Calculated properties

Task: estimate the RPBE result for Pt6 cluster on Ir(111) (most favorable adsorption geometry found, cluster unreacted with the surface) (remark: the same calculation in r2SCAN+rVV10 missed its lab check; a larger cell may hold a lower, longer shape).
Answer: −E_form per atom of the adsorbed cluster, relative to isolated adatoms (positive = stable) 0.37 eV, detachment energy of one atom to an isolated adatom 0.75 eV, energy per atom relative to the bulk metal 0.23 eV, Eb = (E_slab + n E_atom − E_cluster/slab)/n 4.60 eV, energy to split into supported clusters of 4 and 2 atoms 1.08 eV and energy to split into supported clusters of 3 and 3 atoms 0.78 eV

Task: estimate the rev-vdW-DF2 result for Ta_2 on Si(100)-(2×1) fully terminated by H at one H per dimer atom (lowest-energy configuration found, surface reaction allowed) (remark: the same calculation in r2SCAN+rVV10 missed its lab check; it reacts with the surface, and a lower structure may well be missing).
Answer: −E_form per atom of the adsorbed cluster, relative to isolated adatoms (positive = stable) 0.88 eV, energy per atom relative to the bulk metal 2.36 eV and Eb = (E_slab + n E_atom − E_cluster/slab)/n 5.89 eV

Q: What does r2SCAN+rVV10 give for a 3-atom Rh cluster on TiN(111), with a full layer of O in the places of the next N, and H on one O in three (most favorable adsorption geometry found, cluster unreacted with the surface) (remark: this method missed its lab check; rests on an intact structure that is metastable against reacting with the surface; an idealized termination)?
A: The −E_form per atom of the adsorbed cluster, relative to isolated adatoms (positive = stable) is 0.91 eV, the detachment energy of one atom to an isolated adatom is 1.88 eV, the energy per atom relative to the bulk metal is 3.12 eV and the Eb = (E_slab + n E_atom − E_cluster/slab)/n is 2.67 eV.

Q: What does RPBE give for Sb2 cluster on Ti(0001) (most favorable adsorption geometry found, cluster unreacted with the surface) (remark: the same calculation in r2SCAN+rVV10 missed its lab check; the slab's magnetism may be an artefact)?
A: The −E_form per atom of the adsorbed cluster, relative to isolated adatoms (positive = stable) is -0.04 eV, the detachment energy of one atom to an isolated adatom is -0.07 eV and the Eb = (E_slab + n E_atom − E_cluster/slab)/n is 3.92 eV.

Task: estimate the rev-vdW-DF2 result for a 5-atom Cu cluster on bare hexagonal La2O3(0001) (lowest form found, unreacted with the surface) (remark: the same calculation in r2SCAN+rVV10 missed its lab check).
Answer: −E_form per atom of the adsorbed cluster, relative to isolated adatoms (positive = stable) 1.23 eV, detachment energy of one atom to an isolated adatom 1.45 eV, energy per atom relative to the bulk metal 1.28 eV, Eb = (E_slab + n E_atom − E_cluster/slab)/n 2.31 eV and energy to split into supported clusters of 3 and 2 atoms 1.55 eV

Task: estimate the r2SCAN+rVV10 result for the Ag_6 cluster on the clean wurtzite ZnO(101̄0) surface (most favorable adsorption geometry found, cluster unreacted with the surface) (remark: this method missed its lab check).
Answer: −E_form per atom of the adsorbed cluster, relative to isolated adatoms (positive = stable) 0.93 eV, detachment energy of one atom to an isolated adatom 1.05 eV, energy per atom relative to the bulk metal 0.88 eV, Eb = (E_slab + n E_atom − E_cluster/slab)/n 2.29 eV, energy to split into supported clusters of 4 and 2 atoms 0.55 eV and energy to split into supported clusters of 3 and 3 atoms 1.22 eV

Task: estimate the HSE06+D3(BJ)//r2SCAN+rVV10 result for Pt_2 cluster on 1L-WS₂ (most favorable adsorption geometry found, cluster unreacted with the surface) (remark: the same calculation in r2SCAN+rVV10 missed its lab check).
Answer: −E_form per atom of the adsorbed cluster, relative to isolated adatoms (positive = stable) 0.21 eV, detachment energy of one atom to an isolated adatom 0.41 eV and Eb = (E_slab + n E_atom − E_cluster/slab)/n 2.93 eV

Task: estimate the HSE06+D3(BJ)//r2SCAN+rVV10 result for a 4-atom Rh cluster on α-cristobalite SiO2(101) with 4.9 Si-CH3 per nm² (lowest form found, unreacted with the surface) (remark: the same calculation in r2SCAN+rVV10 missed its lab check; an atom lies within the surface; rests on an intact structure that is metastable against reacting with the surface).
Answer: −E_form per atom of the adsorbed cluster, relative to isolated adatoms (positive = stable) 0.97 eV

Q: What does r2SCAN+rVV10 give for a 2-atom Mo cluster on β-Si3N4(0001) with 6.0 Si-H and 6.0 NH per nm² (lowest form found, including any reaction with the surface) (remark: this method missed its lab check; it reacts with the surface, and a lower structure may well be missing)?
A: The −E_form per atom of the adsorbed cluster, relative to isolated adatoms (positive = stable) is 1.76 eV, the energy per atom relative to the bulk metal is 3.34 eV and the Eb = (E_slab + n E_atom − E_cluster/slab)/n is 2.65 eV.

Task: estimate the RPBE result for a 6-atom Cu cluster on bare RuAl(110) (lowest form found, unreacted with the surface) (remark: the same calculation in r2SCAN+rVV10 missed its lab check).
Answer: −E_form per atom of the adsorbed cluster, relative to isolated adatoms (positive = stable) 0.27 eV, detachment energy of one atom to an isolated adatom 0.42 eV, energy per atom relative to the bulk metal 0.09 eV, Eb = (E_slab + n E_atom − E_cluster/slab)/n 2.95 eV, energy to split into supported clusters of 4 and 2 atoms 0.58 eV and energy to split into supported clusters of 3 and 3 atoms 0.76 eV

Task: estimate the r2SCAN+rVV10 result for a 3-atom Rh cluster on single-layer hexagonal BN (most favorable adsorption geometry found, cluster unreacted with the surface) (remark: this method missed its lab check).
Answer: −E_form per atom of the adsorbed cluster, relative to isolated adatoms (positive = stable) 1.39 eV, detachment energy of one atom to an isolated adatom 2.44 eV, energy per atom relative to the bulk metal 3.40 eV and Eb = (E_slab + n E_atom − E_cluster/slab)/n 2.39 eV

Task: estimate the DFT (PBEsol) result for the α-Al₂O₃(0001)-supported Ru_2 cluster (bare support) (most favorable adsorption geometry found, cluster unreacted with the surface) (remark: the same calculation in r2SCAN+rVV10 missed its lab check; the flat form isn't level).
Answer: −E_form per atom of the adsorbed cluster, relative to isolated adatoms (positive = stable) 1.64 eV, detachment energy of one atom to an isolated adatom 3.27 eV, energy per atom relative to the bulk metal 3.93 eV and Eb = (E_slab + n E_atom − E_cluster/slab)/n 3.84 eV

Q: What does HSE06+D3(BJ)//r2SCAN+rVV10 give for Mo_6 cluster on 1L-WSe₂ (most favorable adsorption geometry found, cluster unreacted with the surface) (remark: the same calculation in r2SCAN+rVV10 missed its lab check)?
A: The −E_form per atom of the adsorbed cluster, relative to isolated adatoms (positive = stable) is 2.06 eV and the Eb = (E_slab + n E_atom − E_cluster/slab)/n is 3.08 eV.

Task: estimate the DFT (PBEsol) result for Ir_2 cluster on 1L-MoSe₂ (most favorable adsorption geometry found, cluster unreacted with the surface) (remark: the same calculation in r2SCAN+rVV10 missed its lab check; rests on an intact structure that is metastable against reacting with the surface; the flat form isn't level).
Answer: −E_form per atom of the adsorbed cluster, relative to isolated adatoms (positive = stable) 0.29 eV, detachment energy of one atom to an isolated adatom 0.59 eV, energy per atom relative to the bulk metal 4.33 eV and Eb = (E_slab + n E_atom − E_cluster/slab)/n 4.05 eV

Task: estimate the r2SCAN+rVV10 result for 3-atom Cu cluster on clean Ge(100), p(2×2) asymmetric-dimer reconstruction (most favorable adsorption geometry found, cluster unreacted with the surface) (remark: this method missed its lab check; an atom lies within the surface; may include a change of the surface itself).
Answer: −E_form per atom of the adsorbed cluster, relative to isolated adatoms (positive = stable) 0.29 eV and detachment energy of one atom to an isolated adatom 0.09 eV

Task: estimate the r2SCAN+rVV10 result for Ru_2/(2×1)-O/W(110) (θ_O = 0.5 ML, O at 3-fold hollow sites) (lowest-energy configuration found, surface reaction allowed) (remark: this method missed its lab check; it reacts with the surface, and a lower structure may well be missing).
Answer: −E_form per atom of the adsorbed cluster, relative to isolated adatoms (positive = stable) 0.25 eV, energy per atom relative to the bulk metal 1.45 eV and Eb = (E_slab + n E_atom − E_cluster/slab)/n 5.22 eV

Q: What does DFT (PBEsol) give for Pt_4 on clean AlN(101̄0) (most favorable adsorption geometry found, cluster unreacted with the surface) (remark: the same calculation in r2SCAN+rVV10 missed its lab check; a larger cell may hold a lower, longer shape)?
A: The −E_form per atom of the adsorbed cluster, relative to isolated adatoms (positive = stable) is 0.78 eV, the detachment energy of one atom to an isolated adatom is 1.41 eV, the energy per atom relative to the bulk metal is 1.17 eV and the energy to split into supported clusters of 2 and 2 atoms is 2.02 eV.

Q: What does r2SCAN+rVV10 give for an adsorbed nickel cluster of 6 atoms on clean distorted cubic TaN(100) (most favorable adsorption geometry found, cluster unreacted with the surface) (remark: this method missed its lab check; rests on an intact structure that is metastable against reacting with the surface; the slab's magnetism may be an artefact; a soft, vacancy-free slab, unlike the real crystal; the flat form isn't level)?
A: The −E_form per atom of the adsorbed cluster, relative to isolated adatoms (positive = stable) is 0.75 eV, the detachment energy of one atom to an isolated adatom is 1.10 eV, the energy per atom relative to the bulk metal is 0.93 eV, the Eb = (E_slab + n E_atom − E_cluster/slab)/n is 3.92 eV, the energy to split into supported clusters of 4 and 2 atoms is 1.04 eV and the energy to split into supported clusters of 3 and 3 atoms is 1.10 eV.

Q: What does r2SCAN+rVV10 give for Ti5 cluster on Mo(110) (most favorable adsorption geometry found, cluster unreacted with the surface) (remark: this method missed its lab check)?
A: The −E_form per atom of the adsorbed cluster, relative to isolated adatoms (positive = stable) is 0.27 eV, the detachment energy of one atom to an isolated adatom is 0.29 eV, the energy per atom relative to the bulk metal is -0.24 eV, the Eb = (E_slab + n E_atom − E_cluster/slab)/n is 5.12 eV and the energy to split into supported clusters of 3 and 2 atoms is 0.68 eV.

Q: What does DFT (PBEsol) give for Ti_6 on clean GaN(101̄0) (most favorable adsorption geometry found, cluster unreacted with the surface) (remark: the same calculation in r2SCAN+rVV10 missed its lab check; a larger cell may hold a lower, longer shape; rests on an intact structure that is metastable against reacting with the surface)?
A: The −E_form per atom of the adsorbed cluster, relative to isolated adatoms (positive = stable) is 0.16 eV, the detachment energy of one atom to an isolated adatom is 0.53 eV, the energy per atom relative to the bulk metal is 0.70 eV, the Eb = (E_slab + n E_atom − E_cluster/slab)/n is 5.12 eV and the energy to split into supported clusters of 3 and 3 atoms is 0.02 eV.

Q: What does DFT (PBEsol) give for Ru_5 on β-Mo₂N-structured tetragonal W₂N(001), bare surface (most favorable adsorption geometry found, cluster unreacted with the surface) (remark: the same calculation in r2SCAN+rVV10 missed its lab check; a larger cell may hold a lower, longer shape; rests on an intact structure that is metastable against reacting with the surface; the surface is metastable, as it has a lower form)?
A: The −E_form per atom of the adsorbed cluster, relative to isolated adatoms (positive = stable) is 0.31 eV, the detachment energy of one atom to an isolated adatom is 0.71 eV, the energy per atom relative to the bulk metal is 0.84 eV, the Eb = (E_slab + n E_atom − E_cluster/slab)/n is 6.92 eV and the energy to split into supported clusters of 3 and 2 atoms is 1.52 eV.

Task: estimate the DFT (PBEsol) result for Mo4 cluster on Cu(100) (most favorable adsorption geometry found, cluster unreacted with the surface) (remark: the same calculation in r2SCAN+rVV10 missed its lab check).
Answer: −E_form per atom of the adsorbed cluster, relative to isolated adatoms (positive = stable) 2.22 eV, detachment energy of one atom to an isolated adatom 3.23 eV, energy per atom relative to the bulk metal 1.74 eV, Eb = (E_slab + n E_atom − E_cluster/slab)/n 5.38 eV and energy to split into supported clusters of 2 and 2 atoms 2.15 eV

Q: What does rev-vdW-DF2 give for a supported Pd_3 cluster on bare m-HfO₂(1̄11) (most favorable adsorption geometry found, cluster unreacted with the surface) (remark: the same calculation in r2SCAN+rVV10 missed its lab check)?
A: The −E_form per atom of the adsorbed cluster, relative to isolated adatoms (positive = stable) is 0.33 eV, the detachment energy of one atom to an isolated adatom is 0.69 eV, the energy per atom relative to the bulk metal is 1.65 eV and the Eb = (E_slab + n E_atom − E_cluster/slab)/n is 2.38 eV.

Q: What does DFT (PBEsol) give for Ti4 cluster on Al(111) (most favorable adsorption geometry found, cluster unreacted with the surface) (remark: the same calculation in r2SCAN+rVV10 missed its lab check)?
A: The −E_form per atom of the adsorbed cluster, relative to isolated adatoms (positive = stable) is 1.07 eV, the detachment energy of one atom to an isolated adatom is 1.17 eV, the energy per atom relative to the bulk metal is 1.05 eV, the Eb = (E_slab + n E_atom − E_cluster/slab)/n is 4.78 eV and the energy to split into supported clusters of 2 and 2 atoms is 1.48 eV.

Q: What does DFT (PBEsol) give for a 6-atom Ag cluster on 4H-SiC(0001), with one H on each top Si atom (lowest form found, unreacted with the surface) (remark: the same calculation in r2SCAN+rVV10 missed its lab check; a larger cell may hold a lower, longer shape)?
A: The −E_form per atom of the adsorbed cluster, relative to isolated adatoms (positive = stable) is 1.35 eV, the detachment energy of one atom to an isolated adatom is 2.13 eV, the energy per atom relative to the bulk metal is 1.33 eV, the Eb = (E_slab + n E_atom − E_cluster/slab)/n is 1.75 eV, the energy to split into supported clusters of 4 and 2 atoms is 1.78 eV and the energy to split into supported clusters of 3 and 3 atoms is 2.45 eV.

Q: What does r2SCAN+rVV10 give for In_4 on clean MgO(100) (most favorable adsorption geometry found, cluster unreacted with the surface) (remark: this method missed its lab check)?
A: The −E_form per atom of the adsorbed cluster, relative to isolated adatoms (positive = stable) is 1.08 eV, the detachment energy of one atom to an isolated adatom is 2.01 eV, the Eb = (E_slab + n E_atom − E_cluster/slab)/n is 1.97 eV and the energy to split into supported clusters of 2 and 2 atoms is 1.81 eV.

Q: What does rev-vdW-DF2 give for an adsorbed magnesium cluster of 6 atoms on graphene (most favorable adsorption geometry found, cluster unreacted with the surface) (remark: the same calculation in r2SCAN+rVV10 missed its lab check; a larger cell may hold a lower, longer shape)?
A: The −E_form per atom of the adsorbed cluster, relative to isolated adatoms (positive = stable) is 0.26 eV, the detachment energy of one atom to an isolated adatom is 0.45 eV, the energy per atom relative to the bulk metal is 0.96 eV, the Eb = (E_slab + n E_atom − E_cluster/slab)/n is 0.42 eV, the energy to split into supported clusters of 4 and 2 atoms is 0.65 eV and the energy to split into supported clusters of 3 and 3 atoms is 1.15 eV.

Q: What does DFT (PBEsol) give for W_6 on ML 1T-HfS₂ (most favorable adsorption geometry found, cluster unreacted with the surface) (remark: the same calculation in r2SCAN+rVV10 missed its lab check; rests on an intact structure that is metastable against reacting with the surface)?
A: The −E_form per atom of the adsorbed cluster, relative to isolated adatoms (positive = stable) is 0.80 eV, the detachment energy of one atom to an isolated adatom is 1.84 eV, the energy per atom relative to the bulk metal is 2.67 eV, the Eb = (E_slab + n E_atom − E_cluster/slab)/n is 6.47 eV, the energy to split into supported clusters of 4 and 2 atoms is 3.74 eV and the energy to split into supported clusters of 3 and 3 atoms is 4.07 eV.

Q: What does DFT (PBEsol) give for Ta4/MoS₂ monolayer, freestanding, with 1 in 16 top S atoms vacant (most favorable adsorption geometry found, cluster unreacted with the surface) (remark: the same calculation in r2SCAN+rVV10 missed its lab check; each separated part has a vacancy of its own; rests on an intact structure that is metastable against reacting with the surface; the flat form isn't level)?
A: The −E_form per atom of the adsorbed cluster, relative to isolated adatoms (positive = stable) is -0.09 eV, the detachment energy of one atom to an isolated adatom is 0.52 eV and the energy to split into supported clusters of 2 and 2 atoms is 1.11 eV.

Task: estimate the r2SCAN+rVV10 result for a supported cluster of 2 antimony atoms on bare β-Mo₂N(001) (most favorable adsorption geometry found, cluster unreacted with the surface) (remark: this method missed its lab check; the slab's magnetism may be an artefact).
Answer: −E_form per atom of the adsorbed cluster, relative to isolated adatoms (positive = stable) -0.88 eV, detachment energy of one atom to an isolated adatom -1.77 eV and Eb = (E_slab + n E_atom − E_cluster/slab)/n 3.84 eV

Q: What does r2SCAN+rVV10 give for Rh_6 on clean NiAl(110) (most favorable adsorption geometry found, cluster unreacted with the surface) (remark: this method missed its lab check; a larger cell may hold a lower, longer shape)?
A: The −E_form per atom of the adsorbed cluster, relative to isolated adatoms (positive = stable) is 0.48 eV, the detachment energy of one atom to an isolated adatom is 0.82 eV, the energy per atom relative to the bulk metal is 0.71 eV, the Eb = (E_slab + n E_atom − E_cluster/slab)/n is 5.08 eV, the energy to split into supported clusters of 4 and 2 atoms is 1.17 eV and the energy to split into supported clusters of 3 and 3 atoms is 0.98 eV.